Simulation summary

## Ag2FeGeSe4 in Pm, #6, Al_Ge defect, 1 out of 4
hybrid DFT (HSE06) results
remark: doubtful: the run may have ended in a false, metastable or unconverged electronic or spin state
energy of substitution: -0.86 eV

## Pd5Au2Sb in I4/mmm
DFT-PBEsol results
remark: without LO-TO splitting
top zone-centre optical mode: 207 cm-1